| formula | case | functional | remark | result |
|---|---|---|---|---|
| gaseous GeH2I2 | name: diiodogermane | r²SCAN-D4//ωB97X-D3(BJ) | not checked against measurements | ionization energy (adiabatic, cation rearranged) 9.04 eV; EA (adiabatic) 1.74 eV |
| gaseous SnCl2(NEtMe) | name: dichloro(ethylmethylamido)tin | PBE0-D3(BJ)//ωB97X-D3(BJ) | not checked against measurements; the ion is at best metastable | adiabatic ionisation energy 7.92 eV |
| gaseous BCl2(PMe3) | name: dichloro(trimethylphosphine)boron | ωB97M-V//ωB97X-D3(BJ) | not checked against measurements | adiabatic ionisation energy 5.29 eV |
| gaseous GeFCl | name: chlorofluorogermylene | ωB97M-V//ωB97X-D3(BJ) | not checked against measurements | adiabatic ionisation energy 10.72 eV; EA_v 0.84 eV; EA (adiabatic) 1.09 eV; vertical detachment energy of the anion 1.28 eV |
| gaseous BH2(py) | name: dihydrido(pyridine)boron | ωB97M-V//ωB97X-D3(BJ) | not checked against measurements | adiabatic ionisation energy 6.01 eV |
| gaseous AlMe(CH2SiMe3) | name: methyl(trimethylsilylmethyl)aluminium | ωB97M-V//ωB97X-D3(BJ) | not checked against measurements | ionization energy (adiabatic, cation rearranged) 5.51 eV |
| gaseous WOCl3(OMe2) | name: trichloro(dimethyl ether)oxotungsten | ωB97M-V//ωB97X-D3(BJ) | not checked against measurements | adiabatic ionisation energy 7.79 eV |
| gaseous ScH(OH) | name: hydrido(hydroxo)scandium | ωB97M-V//ωB97X-D3(BJ) | not checked against measurements | adiabatic ionisation energy 6.27 eV |